DFT results

| compound | space group | system | functional | a-axis phonon thermal conductivity κ_ph [W/mK] | b-axis lattice thermal conductivity [W/mK] | LTC along the c-axis [W/mK] |
|---|---|---|---|---|---|---|
| PbAl₂O₄ | Ama2 | at 300 K | r²SCAN | 2.1 | 2.8 | 2.1 |